Computed values

With PBEsol, we obtain for SbNbO4 (Cmmm) a density of 5.824 g/cm³, a mean distance to the nearest neighbour of 2.026 Å, a lattice constant a of 7.013 Å, a lattice constant b of 7.126 Å, a lattice constant c of 3.180 Å and a mean distance from the Sb site to its 6 nearest neighbours of 2.244 Å. Measurements on SbNbO4 (stibiocolumbite, Pna21) find a density of 5.68 g/cm³.

Calculations on TaW5CN5 (P3m1, no. 156) with r2SCAN yield a density of 15.26 g/cm³, a mean distance to the nearest neighbour of 2.109 Å, a lattice constant a of 3.208 Å, a lattice constant c of 14.43 Å and a mean distance from the W site to its 6 nearest neighbours of 2.225 Å.

Calculations on SiPt (I-4m2, no. 119) with PBEsol yield a density of 12.09 g/cm³, a mean distance to the nearest neighbour of 2.467 Å, a lattice constant a of 4.742 Å, a lattice constant c of 2.727 Å and a mean distance from the Pt site to its 6 nearest neighbours of 2.554 Å. Experiment gives SiPt (Pnma) a density of 12.4 g/cm³ (300 K).

Calculations on rock-salt CaSe (Fm-3m) with PBEsol yield a density of 3.898 g/cm³, a mean distance to the nearest neighbour of 2.938 Å, a lattice constant a of 5.876 Å and a mean distance from the Se site to its 6 nearest neighbours of 2.938 Å. When it is measured, the density is 3.8 g/cm³ and a = 5.924 Å (rock salt).

With PBEsol, we obtain for Ga4AlNAs4 (R3m, no. 160) a density of 5.032 g/cm³, a mean distance to the nearest neighbour of 2.300 Å, a lattice constant a of 3.867 Å, a lattice constant c of 47.36 Å and a mean distance from the N site to its 4 nearest neighbours of 2.198 Å.

Calculations on InP2N3 (Cm, no. 8) with PBE yield a density of 4.067 g/cm³, a mean distance to the nearest neighbour of 1.765 Å, a lattice constant a of 4.925 Å, a lattice constant b of 8.640 Å, a lattice constant c of 4.839 Å and a β of the conventional cell of 119.8 °.

With LDA, we obtain for La2NiTiO6 (Fm-3m, no. 225) a density of 7.058 g/cm³, a mean distance to the nearest neighbour of 2.068 Å, a lattice constant a of 7.675 Å and a mean distance from the Ni site to its 6 nearest neighbours of 1.935 Å.

With PBEsol, we obtain for TaZn3 (Pm-3m, no. 221) a density of 10.80 g/cm³, a mean distance to the nearest neighbour of 2.737 Å, a lattice constant a of 3.870 Å and a mean distance from the Zn site to its 12 nearest neighbours of 2.737 Å.

Calculations on LiBrF6 (R-3) with PBEsol yield a density of 2.752 g/cm³, a mean distance to the nearest neighbour of 1.919 Å, a lattice constant a of 8.753 Å, a lattice constant c of 5.480 Å and a mean distance from the Li site to its 12 nearest neighbours of 2.783 Å.

With PBE, we obtain for BiFeO3 (R3m) (remark: not the ground state) a density of 8.245 g/cm³, a mean distance to the nearest neighbour of 2.012 Å, a lattice constant a of 5.553 Å, a lattice constant c of 7.078 Å and a mean distance from the Fe site to its 6 nearest neighbours of 1.997 Å. In the lab, BiFeO3 (R3c) shows a density of 8.37 g/cm³.

With PBE, we obtain for ZrMoS2 (Pmm2, no. 25) a density of 6.475 g/cm³, a mean distance to the nearest neighbour of 2.537 Å, a lattice constant a of 3.313 Å, a lattice constant b of 3.366 Å, a lattice constant c of 5.779 Å and a mean distance from the Mo site to its 6 nearest neighbours of 2.522 Å.

With PBE, we obtain for SiNbN2 (P3m1, no. 156) a density of 5.556 g/cm³, a mean distance to the nearest neighbour of 1.841 Å, a lattice constant a of 2.964 Å, a lattice constant c of 5.854 Å and a mean distance from the Si site to its 4 nearest neighbours of 1.780 Å.